1. ZnS with 25% cation-site Ca doping in the layered-hexagonal (h-BN-type) phase, layers held planar, zero external stress, random alloy modelled by one Zn₃₆Ca₁₂S₄₈ SQS: r2SCAN+rVV10 mean Bader charge of Zn 1.00 e, mean Bader charge of Ca 1.50 e, mean Bader charge of S -1.12 e
2. wurtzite ZnS doped with 8.33% Ca on the cation sites, zero external stress, random alloy modelled by one Zn₄₄Ca₄S₄₈ SQS: r2SCAN+rVV10 mean Bader charge of Zn 0.97 e, mean Bader charge of Ca 1.50 e, mean Bader charge of S -1.01 e
3. ZnO with 8.33% cation-site Cd doping in the layered-hexagonal (h-BN-type) phase, layers held planar, εxx = εyy = -2% referred to the wurtzite phase's (0001) plane, one SQS realization, Zn₄₄Cd₄O₄₈: r2SCAN+rVV10 mean Bader charge of Zn 1.27 e, mean Bader charge of Cd 1.25 e, mean Bader charge of O -1.27 e
4. ZB ZnO containing 16.7% cobalt (cation basis), zero external stress, random alloy modelled by one Zn₄₀Co₈O₄₈ SQS: r2SCAN+rVV10 (remark: an electronic state is unsure) mean Bader charge of Zn 1.28 e, mean Bader charge of Co 1.27 e, mean Bader charge of O -1.28 e
5. wurtzite ZnS doped with 50% Cd on the cation sites, zero external stress, random alloy modelled by one Zn₂₄Cd₂₄S₄₈ SQS: r2SCAN+rVV10 mean Bader charge of Zn 0.98 e, mean Bader charge of Cd 0.93 e, mean Bader charge of S -0.95 e